[r2SCAN+rVV10] amorphous WO3 with 4.1 × 10¹⁴ OH/cm² (model of W native oxide), reaction Ru(chd)(CO)3 → Ru(chd)(CO)2* + CO (Ru(chd)(CO)3 = tricarbonyl(1,3-cyclohexadiene)ruthenium), lateral cell area: 1.46 nm² (remark: one patch of a glass that a learned potential made): Ru-O distance at the transition state (a bond that the reaction forms) = 2.45 Å, Ru-C distance at the transition state (a bond that the reaction breaks) = 2.93 Å, lower bound on the transition state's imaginary frequency = 69 cm-1